DFT results

Calculations on orthorhombic Ca2Ag5Zn5 (Pmmm, No. 47) with DFT-r2SCAN yield a formation energy from the elements of -0.23 eV per atom.
Calculations on the (201) surface of W3Al2GeSi3 (C2) with the study of adsorption in HSE06+D4 (starting from r²SCAN's structures) yield an E_ads(O) from HSE06+D4 of -1.29 eV.